Simulation summary

Crystal; Symmetry; Functional; net spin moment [μ_B/atom]
AsGaSeSi; R3m; r²SCAN+D4; 0.00